DFT results

| Compound | Space group | Case | Method | Remark | Result |
|---|---|---|---|---|---|
| cubic diamond (carbon) | - | Mg on a lattice site (MgC), defect charge +1, spin moment 3 μ_B, concentration 1·10²⁰ cm⁻³, neglecting scattering by free electrons and holes | PBEsol (partly with r²SCAN force constants) + T-matrix and Boltzmann transport | the same calculation in r2SCAN missed its lab check on dopants that give free carriers; leaves out scattering by the defect's spin or reorientation; from a small supercell, whose images affect the defect strongly | average phonon-defect scattering rate at 4 THz 1.8 ns⁻¹; average phonon-defect scattering rate at 6 THz 260 ns⁻¹; average phonon-defect scattering rate at 8 THz 110 ns⁻¹; average phonon-defect scattering rate at 12 THz 59 ns⁻¹; average phonon-defect scattering rate at 16 THz 130 ns⁻¹; average phonon-defect scattering rate at 24 THz 110 ns⁻¹ |
| IGZO (ZnInGaO4) | R3m, #160 | Li dopant on a Ga site (LiGa), ordered structure, -2 charge state, defect concentration 1×10²⁰ cm⁻³, electron-phonon scattering neglected | HSE06 (partly with r²SCAN force constants) + T-matrix and Boltzmann transport | the same calculation in r2SCAN missed its lab check on dopants that give free carriers; the defect's scattering is probably a little low; the real, disordered material conducts heat much less well | average phonon-defect scattering rate at 0.5 THz 0.049 ns⁻¹; average phonon-defect scattering rate at 1 THz 0.75 ns⁻¹; average phonon-defect scattering rate at 1.5 THz 4.0 ns⁻¹; average phonon-defect scattering rate at 2 THz 22 ns⁻¹; average phonon-defect scattering rate at 3 THz 41 ns⁻¹; average phonon-defect scattering rate at 4 THz 42 ns⁻¹ |
| cubic gallium monophosphide | - | Si at an interstitial site (Si_{i}), charge state +2, free-carrier scattering neglected, defect concentration 1 × 10²⁰ cm⁻³ | r²SCAN + T-matrix and Boltzmann transport | this method missed its lab check on dopants that give free carriers; the defect's scattering is probably a little low | average phonon-defect scattering rate at 0.5 THz 0.0045 ns⁻¹; average phonon-defect scattering rate at 1 THz 0.088 ns⁻¹; average phonon-defect scattering rate at 1.5 THz 0.75 ns⁻¹; average phonon-defect scattering rate at 2 THz 5.4 ns⁻¹; average phonon-defect scattering rate at 3 THz 75 ns⁻¹ |
| beta-Ga2O3 | C2/m | Ge on Ga's site, tetrahedral Ga site, charge +1, no free-carrier scattering, 1e20 defects/cm³ | r²SCAN + T-matrix and Boltzmann transport | this method missed its lab check on dopants that give free carriers; the defect's scattering is probably a little low | average phonon-defect scattering rate at 1.5 THz 0.18 ns⁻¹; average phonon-defect scattering rate at 2 THz 1.1 ns⁻¹; average phonon-defect scattering rate at 3 THz 5.4 ns⁻¹; average phonon-defect scattering rate at 4 THz 19 ns⁻¹; average phonon-defect scattering rate at 6 THz 19 ns⁻¹ |
| zinc-blende InAs | F-43m | C on In's site, charge +1, no free-carrier scattering, 1e20 defects/cm³ | r²SCAN + T-matrix and Boltzmann transport | this method missed its lab check on dopants that give free carriers; the defect's scattering is probably a little low; the host's gap nearly or wholly closes in this functional | average phonon-defect scattering rate at 0.5 THz 0.099 ns⁻¹; average phonon-defect scattering rate at 1 THz 3.7 ns⁻¹; average phonon-defect scattering rate at 1.5 THz 43 ns⁻¹; average phonon-defect scattering rate at 2 THz 74 ns⁻¹ |
| rutile SnO2 | P42/mnm | Ta on Sn's site, charge +1, no free-carrier scattering, 1e20 defects/cm³ | r²SCAN + T-matrix and Boltzmann transport | this method missed its lab check on dopants that give free carriers; the defect's scattering is probably a little low | average phonon-defect scattering rate at 1.5 THz 0.81 ns⁻¹; average phonon-defect scattering rate at 2 THz 6.8 ns⁻¹; average phonon-defect scattering rate at 3 THz 58 ns⁻¹; average phonon-defect scattering rate at 4 THz 41 ns⁻¹; average phonon-defect scattering rate at 6 THz 29 ns⁻¹; average phonon-defect scattering rate at 8 THz 72 ns⁻¹ |
| 3C-carborundum | F-43m, #216 | S dopant on a C site (SC), charge state +2, free-carrier scattering neglected, defect concentration 1 × 10²⁰ cm⁻³ | PBEsol (partly with r²SCAN force constants) + T-matrix and Boltzmann transport | the same calculation in r2SCAN missed its lab check on dopants that give free carriers; the defect's scattering is probably a little low | average phonon-defect scattering rate at 2 THz 0.076 ns⁻¹; average phonon-defect scattering rate at 3 THz 0.47 ns⁻¹; average phonon-defect scattering rate at 4 THz 2.1 ns⁻¹; average phonon-defect scattering rate at 6 THz 47 ns⁻¹; average phonon-defect scattering rate at 8 THz 120 ns⁻¹; average phonon-defect scattering rate at 12 THz 55 ns⁻¹ |
| diamond-cubic Ge | Fd-3m | Ti on Ge's site, neutral, 1e20 defects/cm³ | PBEsol (partly with r²SCAN force constants) + T-matrix and Boltzmann transport | the same calculation in r2SCAN missed its lab check; from a small supercell, whose images affect the defect strongly; the host's gap nearly or wholly closes in this functional | average phonon-defect scattering rate at 0.5 THz 0.27 ns⁻¹; average phonon-defect scattering rate at 1 THz 6.8 ns⁻¹; average phonon-defect scattering rate at 1.5 THz 140 ns⁻¹; average phonon-defect scattering rate at 2 THz 120 ns⁻¹; average phonon-defect scattering rate at 3 THz 69 ns⁻¹; average phonon-defect scattering rate at 4 THz 6.4 ns⁻¹ |